We ran HSE06 on a (10-10) film of BaO (about 8 Å thick, with Ca for the outermost Ba) and found that its electron affinity is 1.66 eV.
We ran LDA on the (100) surface of orthorhombic KPdH [Cmcm] (5.4 Å thick film) and found that its electron affinity is 2.21 eV.
We ran HSEsol on a 2D sheet of monoclinic PoHgSe₂ [C2/m] (3-layer-thick film) and found that its electron affinity is 4.27 eV.
When the (100) surface of triclinic Au₅BiS₄ [P-1] (12.1 Å thick film) is calculated with HSE06 (remark: doubtful: this k-mesh is coarse for a metal), the electron affinity is 4.47 eV.